ωB97X-D3(BJ) run on gaseous SiMe(OSiH3), name: methyl(siloxo)silicon finished: zero-point energy correction = 1.796 eV
ωB97X-D3(BJ) run on gaseous Mo(NtBu)2(NH2), name: amidobis(tert-butylimido)molybdenum finished: zero-point energy correction = 7.624 eV
ωB97X-D3(BJ) run on gaseous SbOF, name: fluorooxoantimony finished: zero-point energy correction = 0.112 eV
ωB97X-D3(BJ) run on gaseous AsO2H⁺, doublet, cation of: hydridodioxoarsenic finished: zero-point energy correction = 0.347 eV
ωB97X-D3(BJ) run on gaseous NiCl2(NH3), name: amminedichloronickel finished: zero-point energy correction = 1.116 eV, highest ν_harm = 3620 1/cm
ωB97X-D3(BJ) run on gaseous SnBr3, name: tin tribromide finished: zero-point energy correction = 0.063 eV
ωB97X-D3(BJ) run on gaseous FeCl3⁻, quintet, anion of: iron trichloride finished: zero-point energy correction = 0.083 eV
ωB97X-D3(BJ) run on gaseous InHI, name: hydridoiodoindium finished: zero-point energy correction = 0.141 eV
ωB97X-D3(BJ) run on gaseous Rh(PH3)⁻, triplet, anion of: (phosphine)rhodium (remark: a ground state's spin is unsure; more diffuse functions might bind the anion more) finished: zero-point energy correction = 0.713 eV, ω_min (harmonic) = 380 1/cm, highest ν_harm = 2342 1/cm
ωB97X-D3(BJ) run on gaseous SnCl2(OiPr)⁺, singlet, cation of: dichloro(isopropoxo)tin (remark: the ion is at best metastable) finished: zero-point energy correction = 2.755 eV
ωB97X-D3(BJ) run on gaseous Mg(NCO)2⁺, doublet, cation of: bis(isocyanato)magnesium finished: zero-point energy correction = 0.686 eV, ω_min (harmonic) = 25 1/cm, highest ν_harm = 2363 1/cm
ωB97X-D3(BJ) run on gaseous InMe2(SiCl3)⁺, doublet, cation of: dimethyl(trichlorosilyl)indium finished: zero-point energy correction = 2.126 eV
ωB97X-D3(BJ) run on gaseous La(iPrCp)2⁺, singlet, rearranged, cation of: bis(isopropylcyclopentadienyl)lanthanum finished: zero-point energy correction = 9.251 eV
ωB97X-D3(BJ) run on gaseous Ni(C2Me2)(CO)3, name: (2-butyne)tricarbonylnickel finished: zero-point energy correction = 3.002 eV
ωB97X-D3(BJ) run on gaseous V(NMe2)3, name: tris(dimethylamido)vanadium finished: zero-point energy correction = 6.689 eV
ωB97X-D3(BJ) run on gaseous PH2I⁻, doublet, anion of: iodophosphine finished: zero-point energy correction = 0.425 eV